rVV10 gives a freestanding sheet of ZrSe<sub>2</sub> (space group R-3m) (N = 2 layers) (remark: doubtful) an electron effective mass of 0.37 m_e.
MACE-MPA-0 (machine-learned potential) gives VRuIrGa (110) (space group F-43m) (film 6.4 angstroms in thickness) a surface energy σ of 1.8 J m⁻².
SevenNet-0+D3(BJ) (machine-learned potential) predicts that a bismuth dopant on a sulfur site (site 2 of 6) in Mg<sub>3</sub>Cd<sub>4</sub>S<sub>6</sub>Se (space group Cm) (site fraction 1/12) has a substitutional energy of 3.2 eV.
DFT-r2SCAN gives the (010) surface of Ag2SiTe3 (space group Cmc21) (7.6 Å film) a CBM depth below vacuum of 4.0 eV.
DFT-r2SCAN gives the (101) surface of WCo3Al2 (space group P4/mmm) (7.9 Å film) an electron work function of 4.1 eV.
DFT-r2SCAN predicts that neutral interstitial hydrogen in Zr<sub>2</sub>PdZn<sub>2</sub> (space group P4/mbm) (30 atoms/cell) has a greatest distance moved by any host atom of 0.030 Å.
DFT-r2SCAN predicts that Sc<sub>4</sub>FeRh<sub>3</sub> (space group I4/mmm) has a density of states N(E) averaged over approximately E<sub>F</sub> ± 0.2 eV of 0.340 states/eV per atom, a VRH shear modulus G of 69.29 GPa, a Hill-averaged Young's modulus of 179.2 GPa, a C<sub>11</sub> of 232.7 GPa, a C<sub>12</sub> of 112.8 GPa and a C<sub>13</sub> of 85.67 GPa.
WC gives BeCd<sub>3</sub>Te<sub>4</sub> (100) (space group I-42m) (film 6.3 angstroms in thickness) a CBM depth below vacuum of 4.4 eV.
AM05 gives a neutral Al interstitial in Mg14CuAl (space group P-6m2) (48-atom cell, from the pure elements) (remark: doubtful: it includes the strain energy of another functional's geometry) an E<sub>f</sub> of 0.4 eV.
DFT (LDA) gives L12 Fe<sub>3</sub>Ge (111) (film 8.3 angstroms in thickness) a density of states N(E) averaged over approximately E<sub>F</sub> ± 0.2 eV of 0.706 states/eV per atom, a spin polarization around the Fermi energy of -53.60 % and a largest atomic spin magnetic moment of 2.388 μB.
DFT-r2SCAN gives a neutral missing antimony atom (site 7 of 7) in InGa<sub>5</sub>AlSb<sub>7</sub> (space group Cm) (pure-element reservoirs, 28-atom supercell) an E<sub>f</sub> of 3.2 eV.
DFT (LDA) predicts that a zinc dopant on a copper site in Pt<sub>3</sub>Cu<sub>2</sub>Al<sub>10</sub> (space group I4/mmm) (site fraction 1/4) has a density of states N(E) averaged over approximately E<sub>F</sub> ± 0.4 eV of 0.359 states/eV per atom.
DFT-HSE06 gives a bismuth dopant on a tin site (site 1 of 2) in ordered Sn<sub>0.75</sub>Si<sub>0.25</sub>O<sub>2</sub> (space group Immm) (site fraction 1/9) a calculated HOMO-LUMO gap of 0.000 eV.
BEEF-vdW gives AcTlSe<sub>2</sub> (space group R-3m) a reciprocal of the direction-averaged inverse hole effective mass of 0.359 m_e.
HSE12s gives Ni substituting for Ir in a sheet of IrSF (1 in 12) (remark: doubtful: differences from other cells or methods may come from unequal k-meshes, smearings or other settings) a calculated HOMO-LUMO gap of 0.253 eV.
BEEF-vdW predicts that a neutral In-on-Ba antisite in Ba2Ag4InSn3 (space group P-4m2) (30-atom cell) has a density of states N(E) averaged over approximately E<sub>F</sub> ± 0.4 eV of 0.511 states/eV per atom.